- GaInMo$_{2}$O$_{8}$ (Imm2): DFT-r2SCAN average distance between In and its 6 nearest neighbours 2.146 Å
- Sn$_{3}$In$_{5}$Pd$_{6}$ (Cm): DFT-r2SCAN average distance between In and its 6 nearest neighbours 2.826 Å, average distance between Sn and its 6 nearest neighbours 2.797 Å
- In$_{2}$Ag$_{2}$GeO$_{6}$ (C2/m): DFT-r2SCAN average distance between In and its 6 nearest neighbours 2.184 Å
- InTlCl$_{6}$ (C2): HSE06+D3 average distance between In and its 6 nearest neighbours 2.531 Å, average distance between Tl and its 6 nearest neighbours 2.597 Å